Computed values

formula & system & theory & remark & ¹⁷O QCC (C_Q) [MHz] \\
\hline
low-density non-crystalline InGaZnO$_4$ (mass density 5.53 g/cm³) & O atom (bonded to 1 Ga and 2 Zn; 1.70 Å from the defect) at an O vacancy holding two H (charge +2; as one H on metal and a hydroxyl; the missing O was bonded to 1 Ga and 2 Zn; nearest metals Ga at 2.1 Å, Zn at 2.2 Å, Zn at 2.5 Å, Zn at 3.3 Å and Ga at 3.9 Å) & LAK on r2SCAN geometries & such values missed their lab check; a learned potential made the glass & 3.36 \\